First-principles data

Crystal & Symmetry & System & Method & Remark & Substitution energy E$_{sub}$ [eV] \\
\hline
MgCd3Hg3S7 & P1 & Cu substituting for Cd (site 1 of 3), 1 in 6 & r²SCAN-L & doubtful: it includes the strain energy of another functional's geometry & 1.60 \\
PtIrSi$_{4}$ & Fddd, #70 & Al atom occupying a Si lattice site, 1 in 16 & r²SCAN+SOC & doubtful: it includes the strain energy of another functional's geometry & -0.77 \\
ZrNa$_{2}$Ge$_{2}$O$_{7}$ & P$\bar{1}$, #2 & S atom occupying an O lattice site (site 4 of 7), 1 in 14 & r²SCAN+rVV10 & doubtful: it includes the strain energy of another functional's geometry & 2.60 \\
InNi$_{2}$CoSb & P$\bar{6}$m2, #187 & Cd atom occupying an In lattice site, 1 in 6 & r2SCAN meta-GGA & doubtful: it includes the strain energy of another functional's geometry & 0.77 \\
ilmenite-type ZnSiO3 & R-3 & Ta substituting for Zn, 1 in 8 & HSE06 hybrid DFT & doubtful: it includes the strain energy of another functional's geometry & 2.56 \\
AlGa$_{5}$N$_{2}$As$_{4}$ & Cm, #8 & S atom occupying a N lattice site (site 1 of 2), 1 in 6 & DFT-LDA & doubtful: it includes the strain energy of another functional's geometry & -0.45 \\
CuPt$_{3}$Ca$_{2}$ & R$\bar{3}$m, #166 & Mn atom occupying a Cu lattice site, 1 in 4 & HSE06 hybrid DFT & - & -0.55 \\
USbS & P4/nmm, #129 & Ti atom occupying a U lattice site, 1 in 8 & r2SCAN meta-GGA & doubtful: it includes the strain energy of another functional's geometry & 1.89 \\
VCa$_{3}$N$_{3}$ & Cmcm, #63 & Cr atom occupying a vanadium lattice site, 1 in 4 & DFT (PBEsol) & - & 0.93 \\
Pb5STe4 & C2/m & Na substituting for Pb (next to 6 Te), 1 in 15 & DFT (PBEsol) & - & -0.27 \\
CoCa$_{2}$Si$_{2}$O$_{7}$ & P$\bar{4}$2$_{1}$m, #113 & Na atom occupying a Ca lattice site, 1 in 8 & r²SCAN+rVV10 & - & 3.21 \\
Sn$_{5}$Pd$_{2}$La$_{4}$ & C2/m, #12 & Ca atom occupying a La lattice site (15-fold site), 1 in 12 & DFT (PBEsol) & - & 0.60 \\
Ga$_{2}$BaSe$_{4}$ & Cccm, #66 & I atom occupying a Se lattice site (site 1 of 2), 1 in 16 & AM05 & doubtful: it includes the strain energy of another functional's geometry & 1.42 \\
Ag$_{2}$Ba$_{3}$ & R$\bar{3}$, #148 & Li atom occupying an Ag lattice site, 1 in 12 & HSE06 hybrid DFT & - & 0.59 \\
Al$_{6}$Zn$_{2}$Ag$_{3}$ & R$\bar{3}$m, #166 & Sn atom occupying an Al lattice site (next to 9 Al and 3 Zn), 1 in 24 & PET-OMat-S (machine-learned potential) & - & 0.76 \\
HgCd$_{5}$MgTe$_{7}$ & P1, #1 & Bi atom occupying a Te lattice site (site 5 of 7), 1 in 14 & HSE06 hybrid DFT & doubtful: it includes the strain energy of another functional's geometry & 2.28 \\
Ir$_{4}$LaB$_{4}$ & P4$_{2}$/n, #86 & Al atom occupying a B lattice site, 1 in 16 & DFT (PBEsol) & - & 0.72 \\
KCuZrSe3 & Cmcm & As substituting for Se (3-fold site), 1 in 18 & PET-OMAD-S (machine-learned potential) & - & 1.60 \\
Hf2O & Pnnm & Cl substituting for O, 1 in 8 & HSE06 hybrid DFT & - & 4.94 \\
HHgOF & P2$_{1}$2$_{1}$2$_{1}$, #19 & Sb atom occupying a Hg lattice site, 1 in 8 & r²SCAN+D3(BJ) & doubtful & -1.26 \\
CuO & P4$_{2}$/mmc, #131 & Ge atom occupying an O lattice site, 1 in 16 & SevenNet-0 (machine-learned potential) & - & 2.43 \\
ilmenite-type MgGeO3 & R-3 & Ru substituting for Ge, 1 in 8 & r²SCAN-L & doubtful: it includes the strain energy of another functional's geometry & 2.49 \\
BiLaTe & P4/nmm, #129 & P atom occupying a Te lattice site, 1 in 8 & TM & doubtful: it includes the strain energy of another functional's geometry & 1.72 \\
HfZr2Se3Te3 & - & Br substituting for Te (site 3 of 3) in a sheet, 1 in 9 & optB88-vdW & doubtful: it includes the strain energy of another functional's geometry & -1.18 \\
Nb2FePtSn2 & Fdd2 & P substituting for Sn, 1 in 8 & HSE06 hybrid DFT & - & 0.30 \\
InGaAsSb & Pmn21 & Pb substituting for Ga, 1 in 8 & DFT (PBEsol) & - & 1.13 \\
tetragonal MoSrO$_{4}$ & - & Ce atom occupying a Sr lattice site, 1 in 4 & r2SCAN meta-GGA & - & -0.02 \\
Ba2LaRuO6 & R-3 & N substituting for O, 1 in 18 & optB88-vdW & not the ground state; doubtful: it includes the strain energy of another functional's geometry & 3.60 \\
C15 NbCr2 & Fd-3m & In substituting for Nb, 1 in 8 & DFT (PBEsol) & - & 0.50 \\
Zn$_{5}$HgS$_{5}$Se & P3m1, #156 & Te atom occupying a S lattice site (site 5 of 5), 1 in 20 & r2SCAN meta-GGA & - & 1.21 \\
MgCu2SiS4 & Pmn21 & Ta substituting for Mg, 1 in 4 & HSE06 hybrid DFT & - & 4.23 \\
Fe$_{11}$Si$_{5}$ & Pm$\bar{3}$m, #221 & Ir atom occupying a Si lattice site (site 3 of 3), 1 in 10 & DFT (PBEsol) & - & 2.33 \\